c-BN, magnesium on the boron site (Mg_B), charge 0, spin 1/2, about C3v symmetry, nucleus: B with 4 N at 1.50 to 1.59 Å, 3.23 Å from the atom with the most spin, mean of 6 alike by DFT-HSE06 (remark: in a test radical the isotropic part was over 25% off the all-electron value) => isotropic ¹¹B hyperfine coupling constant -1.83 MHz, ¹¹B anisotropic hyperfine constant b (A∥ = a + 2b) 0.38 MHz